First-principles data

At the r2SCAN ΔSCF on r2SCAN+rVV10 geometries level, a surface W atom (bonded to H and 10 W, and to Si of the adsorbate; level with the adsorbate-free surface's top heavy atom; one of 2 alike) beside intact adsorbed SiH2Cl2 on bare W(110) (coverage 0.88 per nm²) (remark: its lab check passed, but had no case like this; at best metastable, as a reacted form is lower) shows a W 4f7/2 binding energy (referenced to the Fermi level, calibrated to one measured line) of 31.07 eV, a W 4f7/2 CLS relative to the substrate component of -0.32 eV, an initial-state term of ΔE_B(W 4f7/2) relative to the substrate line of -0.25 eV and a ΔBE_final(W 4f7/2) vs. substrate peak of -0.07 eV.